DFT results

[PET-OMat-S (machine-learned potential)] Co3Ge2S2 in R-3m, rhombohedral: C44 = 71.06 GPa, Poisson's ratio from the Hill-averaged bulk and shear moduli = 0.252, longitudinal sound velocity v_l (polycrystalline) = 5.420 km s⁻¹, polycrystalline transverse sound velocity = 3.122 km s⁻¹, Debye characteristic temperature from elastic data = 428.8 K
[MACE-MPA-0 (machine-learned potential)] CuMg2MnPt2Ti2 in P-4m2, tetragonal: C44 = 77.30 GPa, Poisson's ratio from the Hill-averaged bulk and shear moduli = 0.348, longitudinal sound velocity v_l (polycrystalline) = 4.476 km s⁻¹, polycrystalline transverse sound velocity = 2.163 km s⁻¹, Debye characteristic temperature from elastic data = 291.7 K
[PET-MAD-S 1.6 (machine-learned potential)] Al2NSn in P63/mmc, hexagonal (remark: doubtful: it relaxed to a cell whose proportions differ from the given one's by over 8%): C44 = 24.65 GPa, Poisson's ratio from the Hill-averaged bulk and shear moduli = 0.351, longitudinal sound velocity v_l (polycrystalline) = 5.253 km s⁻¹, polycrystalline transverse sound velocity = 2.514 km s⁻¹, Debye characteristic temperature from elastic data = 344.6 K
[PET-OMAD-S (machine-learned potential)] CdHg4S5 in I-4, tetragonal: C44 = 23.20 GPa, Poisson's ratio from the Hill-averaged bulk and shear moduli = 0.385, longitudinal sound velocity v_l (polycrystalline) = 3.330 km s⁻¹, polycrystalline transverse sound velocity = 1.440 km s⁻¹, Debye characteristic temperature from elastic data = 165.2 K
[MACE-MPA-0 (machine-learned potential)] Pd5Pt in P-62m, hexagonal: C44 = 40.24 GPa, Poisson's ratio from the Hill-averaged bulk and shear moduli = 0.364, longitudinal sound velocity v_l (polycrystalline) = 4.135 km s⁻¹, polycrystalline transverse sound velocity = 1.913 km s⁻¹, Debye characteristic temperature from elastic data = 257.0 K
[PET-MAD-S 1.6 (machine-learned potential)] TiW4 in I4/m, tetragonal: C44 = 106.1 GPa, Poisson's ratio from the Hill-averaged bulk and shear moduli = 0.287, longitudinal sound velocity v_l (polycrystalline) = 4.615 km s⁻¹, polycrystalline transverse sound velocity = 2.522 km s⁻¹, Debye characteristic temperature from elastic data = 332.4 K
[SevenNet-0 (machine-learned potential)] Sc5Co4Cu in P4/mmm: C44 = 34.29 GPa, Poisson's ratio from the Hill-averaged bulk and shear moduli = 0.381, longitudinal sound velocity v_l (polycrystalline) = 5.546 km s⁻¹, polycrystalline transverse sound velocity = 2.436 km s⁻¹, Debye characteristic temperature from elastic data = 327.8 K
[SevenNet-0 (machine-learned potential)] BaCu2P2Sn in P-3m1, trigonal: C44 = 24.85 GPa, Poisson's ratio from the Hill-averaged bulk and shear moduli = 0.345, longitudinal sound velocity v_l (polycrystalline) = 4.261 km s⁻¹, polycrystalline transverse sound velocity = 2.071 km s⁻¹, Debye characteristic temperature from elastic data = 251.7 K
[MACE-MPA-0 (machine-learned potential)] InNb3Ru4 in R-3m, rhombohedral: C44 = 45.30 GPa, Poisson's ratio from the Hill-averaged bulk and shear moduli = 0.379, longitudinal sound velocity v_l (polycrystalline) = 5.095 km s⁻¹, polycrystalline transverse sound velocity = 2.251 km s⁻¹, Debye characteristic temperature from elastic data = 299.0 K
[SevenNet-l3i5 (machine-learned potential)] Au4SbSn in P4mm, tetragonal (remark: doubtful: it relaxed to a cell whose proportions differ from the given one's by over 8%): C44 = 2.43 GPa, Poisson's ratio from the Hill-averaged bulk and shear moduli = 0.472
[SevenNet-0 (machine-learned potential)] MgN2Sn in R-3m, rhombohedral: C44 = 29.89 GPa, Poisson's ratio from the Hill-averaged bulk and shear moduli = 0.390, longitudinal sound velocity v_l (polycrystalline) = 6.416 km s⁻¹, polycrystalline transverse sound velocity = 2.729 km s⁻¹, Debye characteristic temperature from elastic data = 404.3 K
[r2SCAN meta-GGA] Sc3Sn in Pm-3m, cubic, lattice parameters set to Ti3Sn values: C44 = 85.93 GPa, Poisson's ratio from the Hill-averaged bulk and shear moduli = 0.347, longitudinal sound velocity v_l (polycrystalline) = 6.164 km s⁻¹, polycrystalline transverse sound velocity = 2.981 km s⁻¹, Debye characteristic temperature from elastic data = 380.9 K